Computed values

a-Al2O3 with an OH site density of 7.2 sites/nm², reaction [C2H3O2]* + AlMe2(OiPr) → Me* + [C2H3O2]AlMe(OiPr)* (AlMe2(OiPr) = isopropoxodimethylaluminium) at a full inhibitor layer of acetic acid (bound by AcOH + OH* → C2H3O2* + H2O; 5.4 per nm²), surface cell area 1.11 nm², p = 10 Pa | transition-state theory on HSE06-D3(BJ)//r²SCAN+rVV10 (remark: not checked against measurements; one patch of a glass that a learned potential made; the product can fall back, so it assumes a further step that takes 1 s; the reference layer relaxed to a lower form; the slab has a lower form; with estimated vibrations) | log10 of net reaction events per site per second at 150 °C, disregarding competing reactions -21.8 | log10 of net reaction events per site per second at 250 °C, disregarding competing reactions -21.2 | log10 of net reaction events per site per second at 350 °C, disregarding competing reactions -20.8
clean Ru(0001), reaction Hf(OtBu)4 → C16H35HfO4* + H* (by C-H scission; Hf(OtBu)4 = tetrakis(tert-butoxo)hafnium) at a full inhibitor layer of 3-hexyne (bound by hexyne → C6H9* + ½ H2; 3.2 per nm²), less one molecule per cell,, surface cell area 1.57 nm², p = 10 Pa | transition-state theory on optB88-vdW//r²SCAN+rVV10 (remark: not checked against measurements; assumes that the H is carried off; with estimated vibrations) | log10 of net reaction events per site per second at 150 °C, disregarding competing reactions -10.4 | log10 of net reaction events per site per second at 250 °C, disregarding competing reactions -9.5 | log10 of net reaction events per site per second at 350 °C, disregarding competing reactions -8.8
a-HfO2 with an OH site density of 6.7 sites/nm², reaction [C2H5O]* + Ru(tmm)(CO)3 → [C2H5O]Ru(tmm)(CO)2* + CO (Ru(tmm)(CO)3 = tricarbonyl(trimethylenemethane)ruthenium) at a full inhibitor layer of ethanol (bound by EtOH + OH* → C2H5O* + H2O; 5.9 per nm²), less one molecule per cell,, surface cell area 1.19 nm², p = 10 Pa | transition-state theory on ωB97M-V//r²SCAN+rVV10 (remark: not checked against measurements; a higher saddle may lie on the way; from a constrained structure, not a true saddle; one patch of a glass that a learned potential made; the constraint may raise the top; with estimated vibrations) | log10 of net reaction events per site per second at 150 °C, disregarding competing reactions -30.2 | log10 of net reaction events per site per second at 250 °C, disregarding competing reactions -24.5 | log10 of net reaction events per site per second at 350 °C, disregarding competing reactions -20.6
amorphous Si3N4 film surface with NH2 and NH site densities of 4.3 and 4.3 nm⁻², respectively, reaction N-H* + Ru(PhEt)(Et-chd) → N-Ru(Et-chd)(PhEt·H)* (Ru(PhEt)(Et-chd) = (1-ethyl-1,4-cyclohexadiene)(ethylbenzene)ruthenium) at a full inhibitor layer of butanal (bound by butanal → C4H8O*; 0.9 per nm²), surface cell area 1.16 nm², p = 10 Pa | transition-state theory on optB88-vdW//r²SCAN+rVV10 (remark: not checked against measurements; an unconfirmed saddle; its edge-sharing tetrahedra may be unusually reactive; one patch of a glass that a learned potential made; the product can fall back, so it assumes a further step that takes 1 s; the slab has a lower form; with estimated vibrations) | log10 of net reaction events per site per second at 150 °C, disregarding competing reactions -14.9 | log10 of net reaction events per site per second at 250 °C, disregarding competing reactions -15.0 | log10 of net reaction events per site per second at 350 °C, disregarding competing reactions -15.1
methylated amorphous SiO2 (a model of SiOCH), with 2.8 Si-CH3 and 1.4 OH per nm², reaction [C2H3O2]* + HfCl4 → Cl* + [C2H3O2]HfCl3 at a full inhibitor layer of acetic acid (bound by AcOH + OH* → C2H3O2* + H2O; 0.7 per nm²), 1.45 nm² cell, gas at 10 Pa | transition-state theory on rev-vdW-DF2//r²SCAN+rVV10 (remark: not checked against measurements; one patch of a glass that a learned potential made; the slab may have a lower form; with estimated vibrations) | log10 of net reaction events per site per second at 150 °C, disregarding competing reactions -6.2 | log10 of net reaction events per site per second at 250 °C, disregarding competing reactions -5.4 | log10 of net reaction events per site per second at 350 °C, disregarding competing reactions -4.7
TiN (100), bare, reaction thiophene → C4H3S* + H* (by C-H scission, with the H going to the surface's N), surface cell area 1.16 nm², p = 10 Pa | transition-state theory on optB88-vdW//r²SCAN+rVV10 (remark: r2SCAN+rVV10 missed its lab check on sticking probabilities; its electronic state is in doubt; the product can fall back, so it assumes a further step that takes 1 s; with estimated vibrations) | log10 of net reaction events per site per second at 150 °C, disregarding competing reactions -15.9 | log10 of net reaction events per site per second at 250 °C, disregarding competing reactions -15.4 | log10 of net reaction events per site per second at 350 °C, disregarding competing reactions -15.0 | log10 of net reaction events per site per second at 450 °C, disregarding competing reactions -14.8
clean W(110), reaction C4H10N* → C4H9N + H* at a full inhibitor layer of butylamine (bound by BuNH2 → C4H10N* + ½ H2; 6.1 per nm²), lateral cell area: 1.48 nm² | transition-state theory on optB88-vdW//r²SCAN+rVV10 (remark: r2SCAN+rVV10 missed its lab check on layers' densities and losses; the loss may only thin the layer) | log10 of net reaction events per site per second at 150 °C, disregarding competing reactions 1.0 | log10 of net reaction events per site per second at 250 °C, disregarding competing reactions 3.8 | log10 of net reaction events per site per second at 350 °C, disregarding competing reactions 5.4 | log10 of net reaction events per site per second at 450 °C, disregarding competing reactions 6.5
bare Cu(111), reaction RuO4 → RuO3* + O* at a full inhibitor layer of benzenethiol (bound by PhSH → C6H5S* + ½ H2; 5.4 per nm²), 1.48 nm² cell, gas at 10 Pa | transition-state theory on rev-vdW-DF2//r²SCAN+rVV10 (remark: not checked against measurements; from a constrained structure, not a true saddle; the adsorbed precursor is ionized, so this holds only at about one per cell; the final products' energy is unknown; the top may be a constrained point on the way into the layer; with estimated vibrations) | log10 of net reaction events per site per second at 150 °C, disregarding competing reactions -37.5 | log10 of net reaction events per site per second at 250 °C, disregarding competing reactions -30.2 | log10 of net reaction events per site per second at 350 °C, disregarding competing reactions -25.2